Calculated properties

Task: estimate the HSE06 on r2SCAN geometries result for an O atom (bonded to 1 Ga and 3 Zn at 1.87 to 2.21 Å) in amorphous gallium-zinc oxide (1:2 Ga:Zn) (sample 3, generated by quenching, no defect introduced) (remark: such values missed their lab check; a learned potential made the glass).
Answer: ¹⁷O QCC (C_Q) 5.85 MHz